With GW (G₀W₀@r²SCAN), we obtain for Ge$_6$Se$_5$Te [C2/m, monoclinic] (+3% strain applied along the [100] axis) (remark: doubtful: the gap is so narrow that the bands may be crossed or inverted) a theoretical E$_g$ of 0.05 eV.